Calculated properties

low-density a-InGaZnO4 (ρ = 5.24 g/cm³), In atom (bonded to 5 O; 3.81 Å from the defect) at interstitial H (charge -1; as H on metal; nearest metals Ga at 1.6 Å, In at 2.0 Å, Ga at 2.9 Å, Ga at 3.1 Å and Ga at 3.1 Å) | DFT (r2SCAN) (remark: not checked against measurements; a learned potential made the glass; usually not the lowest form at this charge; without the cell's charged background, about 0.2 eV higher per unit of positive charge; with the core hole its sign may differ) | initial-state In 1s core-level binding energy shift relative to the In average in the defect-free film: -0.07 eV | initial-state indium 1s core-electron binding energy minus that of the same atom without the defect: -0.12 eV
amorphous In-Ga-Zn oxide (In:Ga:Zn = 2:1:1), In atom (bonded to 6 O; 3.43 Å from the defect) at an O vacancy holding two H (charge 0; as two H on metals; the missing O was bonded to 1 In, 1 Ga and 2 Zn; nearest metals In at 1.9 Å, Ga at 2.0 Å, Zn at 2.1 Å, Zn at 2.2 Å and Zn at 3.6 Å) | DFT (r2SCAN) (remark: not checked against measurements; a learned potential made the glass; with the core hole its sign may differ) | initial-state In 1s core-level binding energy shift relative to the In average in the defect-free film: -0.67 eV | initial-state indium 1s core-electron binding energy minus that of the same atom without the defect: 0.07 eV